Simulation summary

monoclinic SnV2HfS8 [Pm], 2D sheet, 1 layer thick; HSE06+D3(BJ) (remark: doubtful); calculated band gap: 0.24 eV
monoclinic Al2Ag2SSe3 [C2], (100)-oriented surface, 16.3 Å thick film; PBEsol; calculated band gap: 1.48 eV
cubic Al4Sc3LaO12 [Im-3m]; HSE06; calculated band gap: 3.15 eV
rhombohedral Pd6La2B [R-3m], (0001)-oriented surface, 5.1 Å thick film; HSE06; calculated band gap: 0.00 eV
monoclinic AlGa3P3As [Pm]; r²SCAN0; calculated band gap: 2.86 eV
RhIr8, slab cut parallel to the (100) plane, ≈8-Å-thick layer, film plane {110} in the underlying cubic frame, outermost Ir exchanged for Co; r2SCAN; calculated band gap: 0.00 eV
cubic GaCo2Ta [Fm-3m]; LDA; calculated band gap: 0.00 eV
cubic NiIrTiSc [F-43m]; r2SCAN; calculated band gap: 0.00 eV
tetragonal RbCsH2Cl4 [I422], (100)-oriented surface, 14.3 Å thick film; PBEsol; calculated band gap: 5.39 eV
orthorhombic Mo2Si3Ge [Amm2], (010)-oriented surface, 6.8 Å thick film; PBEsol; calculated band gap: 0.00 eV
AuCu3-type Tl3Y [Pm-3m], (111)-oriented surface, 8.1 Å thick film; HSE06; calculated band gap: 0.00 eV [expt.: bulk Tl3Y (L1_2, Pm-3m): band gap = 0 eV (a metal, no gap)]
orthorhombic Ni4Co2Fe3Mn [Pmm2]; HSE06 (remark: doubtful: it relaxed to a cell whose proportions differ from the given one's by over 8%); calculated band gap: 0.00 eV
hexagonal Ga3Pd2Ca3Ge [P-62m]; HSE06; calculated band gap: 0.00 eV
tetragonal SnSi3 [P-4m2]; r²SCAN-L; calculated band gap: 0.31 eV
Ta2PtGe2 [C2/m]; r2SCAN; calculated band gap: 0.00 eV
monoclinic TaTi2Hf3N6 [C2/m]; PBEsol; calculated band gap: 0.00 eV
orthorhombic Cd3MgTe2Se2 [Cmm2]; HSE06; calculated band gap: 1.73 eV
monoclinic ZrIn2F6 [C2/m], (010)-oriented surface, 15.5 Å thick film; HSE12s; calculated band gap: 3.89 eV
tetragonal CuNb5 [P4/mmm]; HSE06; calculated band gap: 0.00 eV
monoclinic ScSb5Se6Te3 [Cm], 2D sheet, 2-layer slab; r²SCAN+D3(BJ); calculated band gap: 0.36 eV
monoclinic Al3Ga2Ag [C2/m], (010)-oriented surface, 8.7 Å thick film; r2SCAN; calculated band gap: 0.00 eV
TiSiO4 [P63mc]; HSE06; calculated band gap: 5.93 eV
hexagonal IrZr6Te2 [P-62m]; PBEsol; calculated band gap: 0.00 eV
orthorhombic GaSBr [Pmn21]; LDA; calculated band gap: 2.01 eV